DFT results

With MS1, we obtain for the (110) surface of In4PAs3 (Pmn21) (8.3 Å film) an electron affinity of 4.04 eV.

With DFT (r2SCAN), we obtain for the orthorhombic Ge2Si (100) surface (Cmc2_1) (H-passivated thin film, t = 11.8 Å) an electron affinity of 3.31 eV.

With DFT (r2SCAN), we obtain for the orthorhombic PtSrO3 (110) surface (Cmcm) (t_film = 6.1 Å) an electron affinity of 4.21 eV.

Calculations on the monoclinic K2BF6 (010) surface (Cm) (t_film = 10.4 Å) with DFT (PBEsol) yield an electron affinity of 6.75 eV.

With DFT (r2SCAN), we obtain for a film with its surfaces parallel to the (101) planes of RbIF (ca. 8 Å thick, in the ordered crystal's own setting, outermost Rb sites occupied by Cs) an electron affinity of 2.15 eV.

With DFT (PBEsol), we obtain for a (11-20) film of KZnP (about 10 Å thick (on the ordered crystal's own axes), with Na for the outermost K) an electron affinity of 2.63 eV.

Calculations on the trigonal AlIn3Sb4 (11-20) surface (P3m1) (t_film = 9.1 Å) with DFT (r2SCAN) yield an electron affinity of 3.74 eV.

Calculations on the orthorhombic TaTlSe3 (001) surface (Pnma) (t_film = 14.7 Å) with hybrid DFT (HSE06) yield an electron affinity of 4.56 eV.

Calculations on the (101) surface of NaAlH4 (I41/a) (9.0 Å film) with hybrid DFT (HSE06) yield an electron affinity of 0.93 eV.

With DFT (PBEsol), we obtain for the cubic SiSn (001) surface (I2_13) (H-passivated thin film, t = 3.6 Å) an electron affinity of 3.11 eV.

Calculations on the tetragonal TaRb2FrTe4 (100) surface (I-42m) (t_film = 8.7 Å) with hybrid DFT (HSE06) yield an electron affinity of 3.13 eV.

With r2SCAN+D3(BJ), we obtain for a freestanding sheet of CdI2-type HfS2 (layer count 1) an electron affinity of 5.04 eV.

Calculations on a sheet of CoI3 (R-3) (2 layers) with DFT-LDA yield an electron affinity of 4.89 eV.

With HSEsol, we obtain for a neutral missing S atom (site 4 of 5) in a sheet of Mo3S5Te (27-site supercell) (remark: doubtful) an electron affinity of 3.96 eV.

Calculations on the tetragonal Zr2La2O5Te2 (101) surface (I4/mmm) (t_film = 4.1 Å) with HISS yield an electron affinity of 2.96 eV.

With HISS, we obtain for the rhombohedral LaCsTe2 (11-20) surface (R3m) (t_film = 7.0 Å) an electron affinity of 2.38 eV.

Calculations on a sheet of TiSnPt2Se8 (Cm) (1 layer) with r2SCAN+D3(BJ) yield an electron affinity of 4.87 eV.

With optB88-vdW, we obtain for a film with its surfaces parallel to the (11-20) planes of HgSrO2 (thickness ~12 Å, Mg replacing the outermost Hg atoms) an electron affinity of 1.98 eV.

With sX-LDA, we obtain for the (010) surface of Sc2Ga3AlN6 (Cmmm) (19.2 Å film) an electron affinity of 3.17 eV.

Calculations on the monoclinic Fe2P2O7 (010) surface (C2/m) (t_film = 4.0 Å) with hybrid DFT (HSE06) (remark: doubtful) yield an electron affinity of 2.63 eV.

Calculations on a sheet of Sb2SSeTe (Cm) (2 layers) with r2SCAN+D3(BJ) (remark: doubtful) yield an electron affinity of 5.14 eV.

With AM05, we obtain for the hexagonal SrLiP (11-20) surface (P6_3/mmc) (t_film = 8.7 Å) an electron affinity of 1.67 eV.

Calculations on the tetragonal GaCd2AgS4 (100) surface (I-42m) (t_film = 11.5 Å) with hybrid DFT (HSE06) yield an electron affinity of 4.77 eV.

With DFT (r2SCAN), we obtain for a (11-20) film of Y2CF2 (about 7 Å thick (on the ordered crystal's own axes), with Bi for the outermost Y) an electron affinity of 2.75 eV.

Calculations on the tetragonal AlAgMg2S4 (100) surface (I-42m) (t_film = 11.3 Å) with DFT (r2SCAN) yield an electron affinity of 4.49 eV.

Calculations on the (100) surface of CaYSe2F (P4/nmm) (5.9 Å film) with hybrid DFT (HSE06) (remark: doubtful: the cell's symmetry or starting geometry may have kept it from a lower structure) yield an electron affinity of 4.65 eV.

Calculations on the (11-20) surface of Cd3ZnSTe3 (R3m) (6.6 Å film) with optPBE-vdW yield an electron affinity of 4.11 eV.

With HSE06+D3, we obtain for a freestanding sheet of monoclinic Mo2TiS3Se3 (Cm) (layer count 1) (remark: doubtful) an electron affinity of 5.44 eV.

With DFT (r2SCAN), we obtain for the monoclinic AlGa2InO6 (110) surface (C2/c) (t_film = 13.0 Å) an electron affinity of 4.36 eV.

Calculations on the tetragonal MgRbSb (100) surface (P4/nmm) (t_film = 17.0 Å) with DFT-LDA yield an electron affinity of 2.80 eV.

With DFT-LDA, we obtain for the monoclinic TlRbS (110) surface (C2/m) (t_film = 8.4 Å) an electron affinity of 2.28 eV.

Calculations on the tetragonal SnMg2SiAs4 (100) surface (I-4) (t_film = 15.0 Å) with DFT (PBEsol) yield an electron affinity of 3.95 eV.